1. NiIn₂Te₄ [I4̄], antimony-on-tellurium substitution, 1-in-20 replacement: DFT (PBEsol) substitutional energy 0.49 eV
2. YAlC [Cmcm]: rMS-RPBEl near-Fermi-level density of states (DOS, window half-width ≈ 0.2 eV) 0.126 states/eV per atom
3. TaSn₃S₄Se₄ [Pm], isolated sheet, 1-layer: DFT-LDA (remark: doubtful: it includes the strain energy of another functional's geometry) formation enthalpy -0.50 eV per atom
4. TiAlN2 [I-42d], Zn substituting for Al, 1 in 8: PET-OMat-S (machine-learned potential) substitutional energy 1.45 eV
5. Y2Ir2O7 [Fd-3m], N substituting for O (next to 2 Ir), 1 in 28: r2SCAN meta-GGA near-Fermi-level density of states (DOS, window half-width ≈ 0.4 eV) 0.371 states/eV per atom
6. MnCo4 [I4/m], (101) surface, 8.7 Å film: r2SCAN meta-GGA near-Fermi-level density of states (DOS, window half-width ≈ 0.2 eV) 0.777 states/eV per atom, spin polarization P close to the Fermi level -65.52 %, largest local spin magnetic moment μ_spin 3.592 μ_B
7. Ti2Mo3 [C2/m], (100) surface, 19.0 Å film: WC near-Fermi-level density of states (DOS, window half-width ≈ 0.2 eV) 1.076 states/eV per atom
8. V₄WSn [Cmmm]: PET-MAD-S 1.6 (machine-learned potential) formation enthalpy 0.06 eV per atom